DFT results

1. orthorhombic ThFe2SnC (space group Cmcm), double counting: fixed, bands: pbesol, kelvin: 600: PBEsol+DMFT at 600 K with a fixed double counting, paramagnetic computed paramagnetic-phase band gap from dynamical mean-field theory 0.0 eV, DMFT quasiparticle mass enhancement m*/mb 2.20, electronic specific heat coefficient γ per formula unit from dynamical mean-field theory 29.1 mJ/(mol K²), maximum persistent local magnetic moment along one axis in the paramagnetic state (DMFT) 0.91 Bohr magnetons, largest instantaneous local magnetic moment along one axis from DMFT 1.99 Bohr magnetons
2. tetragonal Mn2Ga2Sn3Si2 (space group I4/mmm), double counting: fixed, bands: pbesol, kelvin: 600: PBEsol+DMFT at 600 K with a fixed double counting, paramagnetic computed paramagnetic-phase band gap from dynamical mean-field theory 0.0 eV, DMFT quasiparticle mass enhancement m*/mb 1.24, electronic specific heat coefficient γ per formula unit from dynamical mean-field theory 17.2 mJ/(mol K²), DMFT persistent local moment 0.31 Bohr magnetons, largest instantaneous local magnetic moment along one axis from DMFT 1.84 Bohr magnetons